First-principles data

r2SCAN run on praseodymium titanium oxide (Pr2Ti2O7) [Fd-3m] finished: atomic volume = 12.7 Å³/atom
r2SCAN+rVV10 run on Cd3STe2 [Imm2] finished: atomic volume = 31.1 Å³/atom
r2SCAN0 run on weberite-type Dy3O7Ta [C222_1] finished: atomic volume = 13.1 Å³/atom
PBEsol run on LaCd2 [P6/mmm] finished: atomic volume = 25.3 Å³/atom
PBEsol run on Cu2SnTe2S [Imm2] finished: atomic volume = 25.0 Å³/atom
r2SCAN run on Dy-V-Fe compound DyV2Fe10 [Immm] finished: atomic volume = 13.4 Å³/atom
r2SCAN+rVV10 run on ordered Cd0.8Zn0.2Te [R3m] finished: atomic volume = 33.3 Å³/atom
r2SCAN+U run on Ce3VO6 [R-3] finished: atomic volume = 15.1 Å³/atom